Task: estimate the r²SCAN+rVV10 result for AuCl₂Cs in R3̄m, No. 166.
Answer: volume per atom 47.2 A^3/atom

Task: estimate the DFT-r2SCAN result for Fe₄Ge₂Hf₃Si₂ in Immm, No. 71.
Answer: Drude plasma energy ħΩ_p 1.91 eV, RMS Fermi velocity 2.06 ×10⁵ m/s, ρλ 29.6 ×10⁻¹⁶ Ω m², lowest plasma frequency ω_p 1.67 eV, maximum plasma frequency 2.07 eV and ρλ along the most favorable axis 26.1 ×10⁻¹⁶ Ω m²